{"compound": "amorphous SiO2 surface bearing 4.1 OH groups per nm²", "system": "reaction O-[C8H11O2Si]* + HfCp(NMe2)3 → O-Hf(C5H5)(NMe2)2* + [C8H11O2Si]NMe2 (HfCp(NMe2)3 = (cyclopentadienyl)tris(dimethylamido)hafnium) at a full inhibitor layer of trimethoxy(phenyl)silane (bound by SiPh(OMe)3 + H* → SiC8H11O2* + CH4O; 2.1 per nm²), 1.45 nm² cell, gas at 10 Pa", "method": "transition-state theory on ωB97M-V//r2SCAN+rVV10", "remark": "not checked against measurements; one patch of a glass that a learned potential made; the slab has a lower form; with estimated vibrations", "log10 of the site-normalised net rate (s⁻¹) at 150 °C, parallel reactions not considered": -25.1, "log10 of the site-normalised net rate (s⁻¹) at 250 °C, parallel reactions not considered": -21.6, "log10 of the site-normalised net rate (s⁻¹) at 350 °C, parallel reactions not considered": -19.2}